{"compound": "(101) surface of α-cristobalite SiO₂ with a single-silanol density of 4.9 nm⁻²", "system": "ordered monolayer of the silanetriol C6H8O3Si (O-H* + R-Si(OH)3 → O-Si(OH)2R* + H2O, R = phenyl), 2.45 molecules per square nanometre, with 1 in the computational cell", "method": "r2SCAN+rVV10 on rev-vdW-DF2 geometries", "remark": "not checked against measurements; the silanes aren't cross-linked", "reaction energy per molecule (from the uncoated surface and the gas, negative if favourable) [eV]": -1.14}
{"compound": "SiI₃OCH(CH₃)₂* dissociation to CH₃CH(CH₃)O* + SiI₃* on Si-terminated TiSi₂ (C54) (111)", "method": "RPBE//rev-vdW-DF2", "remark": "only an estimate, as no saddle converged; the reactant is unbound in this method, so this means little", "activation barrier from the adsorbed reactant [eV]": 1.12}